First-principles data

compound, symmetry, method, volume [Å³ per atom]
rhombohedral CdHgSeTe, "R3m, rhombohedral", Stillinger-Weber (force field), 30.7